Simulation summary

At the r²SCAN level, an O atom (bonded to 2 In, 1 Ga and 1 Zn; 3.59 Å from the defect) at interstitial H (charge -1; as H on metal; nearest metals Ga at 1.6 Å, Zn at 2.4 Å, Ga at 2.8 Å, Zn at 2.9 Å and Ga at 3.0 Å) in amorphous 1:4:1 indium-gallium-zinc oxide (remark: not checked against measurements; a learned potential made the glass; usually not the lowest form at this charge; without the cell's charged background, about 0.2 eV higher per unit of positive charge; with the core hole its sign may differ) shows an initial-state O 1s binding-energy shift (relative to its element's mean in the defect-free film) of 0.18 eV and an initial-state O 1s binding-energy shift (relative to the same atom without the defect) of -0.04 eV.
At the r²SCAN level, an O atom (bonded to 3 In and 2 Zn; to 2 In and 2 Zn without the defect; 3.89 Å from the defect) at an O vacancy (charge +2; the missing O was bonded to 4 In and 1 Zn; nearest metals In at 2.3 Å, In at 2.3 Å, Zn at 2.4 Å, In at 2.4 Å and In at 2.5 Å) in amorphous ternary oxide containing indium and zinc in a mole ratio of 2 to 1 (remark: not checked against measurements; a learned potential made the glass; without the cell's charged background, about 0.2 eV higher per unit of positive charge; with the core hole its sign may differ) shows an initial-state O 1s binding-energy shift (relative to its element's mean in the defect-free film) of 0.03 eV and an initial-state O 1s binding-energy shift (relative to the same atom without the defect) of 0.14 eV.
At the r²SCAN level, an O atom (bonded to 2 In and 1 Ga; 2.29 Å from the defect) at interstitial H (charge +1; as a hydroxyl; nearest metals In at 2.4 Å, In at 2.4 Å, In at 2.7 Å, Ga at 2.7 Å and Ga at 2.9 Å) in amorphous ternary oxide containing indium and gallium in a mole ratio of 2 to 1 (remark: not checked against measurements; a learned potential made the glass; without the cell's charged background, about 0.2 eV higher per unit of positive charge; with the core hole its sign may differ) shows an initial-state O 1s binding-energy shift (relative to its element's mean in the defect-free film) of -0.44 eV and an initial-state O 1s binding-energy shift (relative to the same atom without the defect) of -0.10 eV.
At the r²SCAN level, an O atom (bonded to 3 Ga and 1 Zn; to 2 Ga and 2 Zn without the defect; 2.28 Å from the defect) at an O vacancy (charge +2; the missing O was bonded to 2 Ga and 1 Zn; nearest metals Ga at 2.0 Å, Ga at 2.1 Å, Zn at 2.1 Å, Ga at 2.2 Å and Ga at 3.2 Å) in amorphous ternary oxide containing gallium and zinc in a mole ratio of 1 to 1 (remark: not checked against measurements; a learned potential made the glass; includes a lasting rearrangement of the glass; without the cell's charged background, about 0.2 eV higher per unit of positive charge; with the core hole its sign may differ) shows an initial-state O 1s binding-energy shift (relative to its element's mean in the defect-free film) of 0.77 eV and an initial-state O 1s binding-energy shift (relative to the same atom without the defect) of 0.40 eV.
According to r²SCAN, an O atom (bonded to 1 In and 2 Ga; 3.40 Å from the defect) at an O vacancy (charge 0; the missing O was bonded to 1 In, 2 Ga and 1 Zn; nearest metals In at 1.6 Å, Ga at 2.0 Å, Zn at 2.1 Å, Ga at 2.2 Å and Zn at 3.6 Å) in amorphous 1:3:2 indium-gallium-zinc oxide (remark: not checked against measurements; a learned potential made the glass; with the core hole its sign may differ) has an initial-state O 1s binding-energy shift (relative to its element's mean in the defect-free film) of 0.11 eV and an initial-state O 1s binding-energy shift (relative to the same atom without the defect) of 0.13 eV.
According to r²SCAN, an O atom (bonded to 1 In and 2 Ga; 3.10 Å from the defect) at an O vacancy (charge 0; the missing O was bonded to 1 In and 2 Ga; nearest metals In at 1.7 Å, Ga at 1.8 Å, Ga at 2.8 Å, Ga at 3.1 Å and In at 3.3 Å) in amorphous In-Ga oxide (In:Ga = 1:2) (remark: not checked against measurements; a learned potential made the glass; includes a lasting rearrangement of the glass; with the core hole its sign may differ) has an initial-state O 1s binding-energy shift (relative to its element's mean in the defect-free film) of -0.57 eV and an initial-state O 1s binding-energy shift (relative to the same atom without the defect) of -0.28 eV.
According to r²SCAN, an O atom (bonded to 3 In and 1 Ga; 3.41 Å from the defect) at interstitial H (charge -1; as H on metal; nearest metals Ga at 1.7 Å, In at 1.9 Å, In at 2.3 Å, Zn at 3.2 Å and Ga at 3.5 Å) in amorphous 3:1:2 indium-gallium-zinc oxide (remark: not checked against measurements; a learned potential made the glass; usually not the lowest form at this charge; without the cell's charged background, about 0.2 eV higher per unit of positive charge; with the core hole its sign may differ) has an initial-state O 1s binding-energy shift (relative to its element's mean in the defect-free film) of -0.35 eV and an initial-state O 1s binding-energy shift (relative to the same atom without the defect) of 0.03 eV.
According to r²SCAN, an O atom (bonded to 2 In, 1 Ga and 1 Zn; 2.92 Å from the defect) at an O vacancy holding one H (charge +1; as H on metal; the missing O was bonded to 2 In and 2 Zn; nearest metals In at 1.9 Å, Zn at 2.0 Å, Zn at 2.2 Å, In at 3.0 Å and Ga at 3.0 Å) in amorphous 1:1:4 indium-gallium-zinc oxide (remark: not checked against measurements; a learned potential made the glass; without the cell's charged background, about 0.2 eV higher per unit of positive charge; with the core hole its sign may differ) has an initial-state O 1s binding-energy shift (relative to its element's mean in the defect-free film) of 0.25 eV and an initial-state O 1s binding-energy shift (relative to the same atom without the defect) of 0.24 eV.
At the r²SCAN level, an O atom (of a hydroxyl; neighbours Zn at 2.07 Å (which has 5 O), Zn at 2.13 Å (4 O), In at 2.36 Å (6 O); H at 0.968 Å; 0.97 Å from the defect) at interstitial H (charge +1; as a hydroxyl; nearest metals Zn at 2.5 Å, Zn at 2.5 Å, Zn at 2.7 Å, Zn at 2.7 Å and In at 2.8 Å) in amorphous ternary oxide containing indium and zinc in a mole ratio of 1 to 2 (remark: not checked against measurements; a learned potential made the glass; without the cell's charged background, about 0.2 eV higher per unit of positive charge; with the core hole its sign may differ) shows an initial-state O 1s binding-energy shift (relative to its element's mean in the defect-free film) of 0.72 eV and an initial-state O 1s binding-energy shift (relative to the same atom without the defect) of 0.84 eV.
At the r²SCAN level, an O atom (bonded to 1 In, 1 Ga and 2 Zn; 2.56 Å from the defect) at an O vacancy holding one H (charge -1; as H on metal; the missing O was bonded to 2 In and 2 Zn; nearest metals Zn at 1.9 Å, In at 2.2 Å, In at 2.3 Å, Zn at 2.3 Å and Zn at 3.0 Å) in amorphous 3:1:1 indium-gallium-zinc oxide (remark: not checked against measurements; a learned potential made the glass; it may ionize in a larger cell; metals trap two of the electrons, and in HSE06 such forms are almost never as stable as charge +1; without the cell's charged background, about 0.2 eV higher per unit of positive charge; with the core hole its sign may differ) shows an initial-state O 1s binding-energy shift (relative to its element's mean in the defect-free film) of 0.62 eV and an initial-state O 1s binding-energy shift (relative to the same atom without the defect) of 0.27 eV.
At the r²SCAN level, an O atom (bonded to 4 In; to 3 In without the defect; 3.64 Å from the defect) at interstitial H (charge +1; as a hydroxyl; nearest metals In at 2.6 Å, In at 2.7 Å, In at 2.7 Å, Zn at 2.9 Å and Ga at 2.9 Å) in amorphous 5:1:6 indium-gallium-zinc oxide (remark: not checked against measurements; a learned potential made the glass; includes a lasting rearrangement of the glass; without the cell's charged background, about 0.2 eV higher per unit of positive charge; with the core hole its sign may differ) shows an initial-state O 1s binding-energy shift (relative to its element's mean in the defect-free film) of -0.35 eV and an initial-state O 1s binding-energy shift (relative to the same atom without the defect) of 0.29 eV.
According to r²SCAN, an O atom (bonded to 3 Ga; 3.52 Å from the defect) at interstitial H (charge +1; as a hydroxyl; nearest metals Ga at 2.3 Å, Ga at 2.4 Å, Ga at 2.5 Å, Ga at 2.6 Å and Ga at 3.4 Å) in amorphous Ga-Zn oxide (Ga:Zn = 5:1) (remark: not checked against measurements; a learned potential made the glass; includes a lasting rearrangement of the glass; without the cell's charged background, about 0.2 eV higher per unit of positive charge; with the core hole its sign may differ) has an initial-state O 1s binding-energy shift (relative to its element's mean in the defect-free film) of 0.16 eV and an initial-state O 1s binding-energy shift (relative to the same atom without the defect) of 0.12 eV.
According to r²SCAN, an O atom (bonded to 1 Ga and 3 Zn; 2.74 Å from the defect) at an O vacancy (charge 0; the missing O was bonded to 1 Ga and 3 Zn; nearest metals Ga at 1.4 Å, Zn at 1.7 Å, Zn at 1.8 Å, Zn at 2.5 Å and Zn at 3.5 Å) in amorphous In-Ga-Zn oxide (In:Ga:Zn = 1:3:6) (remark: not checked against measurements; a learned potential made the glass; with the core hole its sign may differ) has an initial-state O 1s binding-energy shift (relative to its element's mean in the defect-free film) of 0.21 eV and an initial-state O 1s binding-energy shift (relative to the same atom without the defect) of -0.09 eV.
According to r²SCAN, an O atom (bonded to 4 In; 2.53 Å from the defect) at interstitial H (charge -1; as H on metal; nearest metals In at 1.9 Å, In at 2.0 Å, In at 2.6 Å, In at 3.2 Å and In at 3.5 Å) in amorphous In-Zn oxide (In:Zn = 1:1) (remark: not checked against measurements; a learned potential made the glass; usually not the lowest form at this charge; without the cell's charged background, about 0.2 eV higher per unit of positive charge; with the core hole its sign may differ) has an initial-state O 1s binding-energy shift (relative to its element's mean in the defect-free film) of 0.14 eV and an initial-state O 1s binding-energy shift (relative to the same atom without the defect) of -0.17 eV.
At the r²SCAN level, an O atom (bonded to 3 Ga; 3.51 Å from the defect) at interstitial H (charge +1; as a hydroxyl; nearest metals Ga at 2.3 Å, In at 2.6 Å, In at 2.7 Å, In at 2.9 Å and In at 2.9 Å) in amorphous 2:3:1 indium-gallium-zinc oxide (remark: not checked against measurements; a learned potential made the glass; without the cell's charged background, about 0.2 eV higher per unit of positive charge; with the core hole its sign may differ) shows an initial-state O 1s binding-energy shift (relative to its element's mean in the defect-free film) of 0.75 eV and an initial-state O 1s binding-energy shift (relative to the same atom without the defect) of 0.19 eV.
According to r²SCAN, an O atom (bonded to 2 In and 2 Zn; 2.84 Å from the defect) at an O vacancy holding two H (charge +2; as one H on metal and a hydroxyl; the missing O was bonded to 3 In and 1 Zn; nearest metals In at 2.1 Å, In at 2.1 Å, Zn at 2.5 Å, In at 2.6 Å and Zn at 3.2 Å) in amorphous In-Ga-Zn oxide (In:Ga:Zn = 2:1:3) (remark: not checked against measurements; a learned potential made the glass; without the cell's charged background, about 0.2 eV higher per unit of positive charge; with the core hole its sign may differ) has an initial-state O 1s binding-energy shift (relative to its element's mean in the defect-free film) of -0.11 eV and an initial-state O 1s binding-energy shift (relative to the same atom without the defect) of 0.30 eV.
At the r²SCAN level, an O atom (bonded to 3 Ga; 2.91 Å from the defect) at an O vacancy holding one H (charge -1; as H on metal; the missing O was bonded to 1 In and 2 Ga; nearest metals In at 1.8 Å, Ga at 2.0 Å, Ga at 2.2 Å, Ga at 3.3 Å and Ga at 3.5 Å) in amorphous ternary oxide containing indium and gallium in a mole ratio of 1 to 5 (remark: not checked against measurements; a learned potential made the glass; metals trap two of the electrons, and in HSE06 such forms are almost never as stable as charge +1; without the cell's charged background, about 0.2 eV higher per unit of positive charge; with the core hole its sign may differ) shows an initial-state O 1s binding-energy shift (relative to its element's mean in the defect-free film) of -0.28 eV and an initial-state O 1s binding-energy shift (relative to the same atom without the defect) of -0.11 eV.
According to r²SCAN, an O atom (neighbours In at 2.03 Å (which has 5 O), In at 2.13 Å (5 O), In at 2.20 Å (6 O); 2.76 Å from the defect) at an O vacancy (charge +2; the missing O was bonded to 1 In and 1 Ga; nearest metals In at 2.3 Å, Zn at 2.9 Å, Ga at 3.1 Å, In at 3.2 Å and In at 3.3 Å) in a-InGaZnO4 model prepared by cooling at 3 K/ps (remark: not checked against measurements; a learned potential made the glass; includes a lasting rearrangement of the glass; without the cell's charged background, about 0.2 eV higher per unit of positive charge; with the core hole its sign may differ) has an initial-state O 1s binding-energy shift (relative to its element's mean in the defect-free film) of 0.10 eV and an initial-state O 1s binding-energy shift (relative to the same atom without the defect) of 0.61 eV.
At the r²SCAN level, an O atom (bonded to 4 In; 3.15 Å from the defect) (the higher in shift of 2 such) at an O vacancy (charge 0; the missing O was bonded to 3 In and 1 Zn; nearest metals In at 2.1 Å, Zn at 2.1 Å, In at 2.1 Å, In at 2.4 Å and In at 3.8 Å) in amorphous ternary oxide containing indium and zinc in a mole ratio of 5 to 1 (remark: not checked against measurements; a learned potential made the glass; it may ionize in a larger cell; with the core hole its sign may differ) shows an initial-state O 1s binding-energy shift (relative to its element's mean in the defect-free film) of 0.17 eV and an initial-state O 1s binding-energy shift (relative to the same atom without the defect) of 0.22 eV.
At the r²SCAN level, an O atom (bonded to 2 Ga and 1 Zn; 3.20 Å from the defect) (the lower in shift of 2 such) at an O vacancy (charge +2; the missing O was bonded to 3 Ga; nearest metals Ga at 1.9 Å, Ga at 1.9 Å, Ga at 2.1 Å, Ga at 3.2 Å and Zn at 3.5 Å) in amorphous ternary oxide containing gallium and zinc in a mole ratio of 2 to 1 (remark: not checked against measurements; a learned potential made the glass; includes a lasting rearrangement of the glass; without the cell's charged background, about 0.2 eV higher per unit of positive charge; with the core hole its sign may differ) shows an initial-state O 1s binding-energy shift (relative to its element's mean in the defect-free film) of -0.26 eV and an initial-state O 1s binding-energy shift (relative to the same atom without the defect) of -0.11 eV.
According to r²SCAN, an O atom (bonded to 4 In; 2.75 Å from the defect) at interstitial H (charge -1; as H on metal; nearest metals In at 1.8 Å, In at 1.9 Å, In at 2.9 Å, In at 3.2 Å and In at 3.3 Å) in amorphous ternary oxide containing indium and gallium in a mole ratio of 3 to 1 (remark: not checked against measurements; a learned potential made the glass; usually not the lowest form at this charge; without the cell's charged background, about 0.2 eV higher per unit of positive charge; with the core hole its sign may differ) has an initial-state O 1s binding-energy shift (relative to its element's mean in the defect-free film) of 0.07 eV and an initial-state O 1s binding-energy shift (relative to the same atom without the defect) of -0.29 eV.
At the r²SCAN level, an O atom (bonded to 1 In and 2 Ga; 2.88 Å from the defect) at an O vacancy holding two H (charge +2; as one H on metal and a hydroxyl; the missing O was bonded to 2 In and 1 Ga; nearest metals Ga at 1.8 Å, In at 2.3 Å, In at 2.9 Å, In at 3.7 Å and Ga at 3.7 Å) in amorphous ternary oxide containing indium and gallium in a mole ratio of 1 to 1 (remark: not checked against measurements; a learned potential made the glass; without the cell's charged background, about 0.2 eV higher per unit of positive charge; with the core hole its sign may differ) shows an initial-state O 1s binding-energy shift (relative to its element's mean in the defect-free film) of 0.55 eV and an initial-state O 1s binding-energy shift (relative to the same atom without the defect) of 0.11 eV.
At the r²SCAN level, an O atom (bonded to 3 Ga; 2.76 Å from the defect) at an O vacancy (charge +2; the missing O was bonded to 3 Ga; nearest metals Ga at 2.2 Å, Ga at 2.5 Å, Ga at 2.5 Å, Ga at 3.0 Å and Ga at 3.6 Å) in a-Ga2O3 (remark: not checked against measurements; a learned potential made the glass; without the cell's charged background, about 0.2 eV higher per unit of positive charge; with the core hole its sign may differ) shows an initial-state O 1s binding-energy shift (relative to its element's mean in the defect-free film) of -0.29 eV and an initial-state O 1s binding-energy shift (relative to the same atom without the defect) of -0.05 eV.
At the r²SCAN level, an O atom (neighbours Zn at 1.94 Å (which has 4 O), Zn at 1.95 Å (4 O), Zn at 2.02 Å (4 O), In at 2.23 Å (6 O); 3.99 Å from the defect) at an O vacancy (charge 0; the missing O was bonded to 2 In and 2 Zn; nearest metals In at 1.2 Å, Zn at 2.0 Å, In at 2.5 Å, Zn at 2.7 Å and Zn at 3.6 Å) in amorphous ternary oxide containing indium and zinc in a mole ratio of 1 to 5 (remark: not checked against measurements; a learned potential made the glass; with the core hole its sign may differ) shows an initial-state O 1s binding-energy shift (relative to its element's mean in the defect-free film) of -0.23 eV and an initial-state O 1s binding-energy shift (relative to the same atom without the defect) of -0.54 eV.